Calculated properties

La2Zn3Al5 (space group P4mm, #99) (spin-orbit: if heavy) was studied in phonons alone in r²SCAN, at 300 K, where its phonon-limited resistivity at 300 K in r2SCAN, with any correction for spin-orbit coupling equals 22.93 μΩ cm and its mean free path of electrons at 300 K in r2SCAN, with any correction for spin-orbit coupling equals 13.5 nm. Within r²SCAN, a (213)-oriented surface of MgGe3P2 (space group I-4m2, #119) is found to have a surface energy of 0.90 J/m². Zn3ZrTi2N6 (space group Cc, #9) was studied in r²SCANh, of the electrons alone, at long wavelengths, where its birefringence equals 0.132 and its refractive index equals 2.601. Within r²SCAN+rVV10, CdSiN2 (space group Pna21, #33) is found to have a density of 5.94 g/cm³ and a cohesive energy of 4.73 eV/atom. zinc blende YN was studied in Meep, on r²SCAN with the gap of HSE06, where its efficiency of a flat lens's zone at 532 nm equals 63 %. Within r²SCAN, CsHf3Bi4Sb (space group P6/mmm) is found to have a magnetic moment of 0.00 μB per atom. Within r²SCAN, the (100) surface of Li2BaW2O8 (space group C2/c) is found to have a surface energy of 0.27 J/m². Within G₀W₀@r²SCAN, TiCuAu3 (space group Cm, #8) (start: r²SCAN) is found to have a lifetime of electrons at 2 eV by G0W0 of 1.8 fs, an inelastic mean free path of electrons at 2 eV by G0W0 of 1.0 nm, a lifetime of holes at 2 eV by G0W0 of 13.0 fs, an inelastic mean free path of holes at 2 eV by G0W0 of 4.1 nm and an inelastic mean free path of electrons at 5 eV by G0W0 of 1.0 nm.